Computed values

Calculations on a-SnO₂ with interstitial H (mean over O sites bonded to 2 Sn) with r2SCAN (remark: a learned potential made the glass; not checked against measurements) yield an energy relative to the average O site (charge +1) of -0.55 eV. With r2SCAN, we obtain for a-In-Sn-Zn-O (In:Sn:Zn = 3:1:2) containing an H_i defect (mean over O sites bonded to 3 In + 1 Sn) (remark: a learned potential made the glass; not checked against measurements) an energy relative to the average O site (charge +1) of 0.29 eV.